We ran DFT-r2SCAN on monoclinic Sc4CoBi (space group C2/c) and found that its ρ × λ (worst axis) is 176 ×10⁻¹⁶ Ω m² and its degree of spin polarization of the current is -6 %.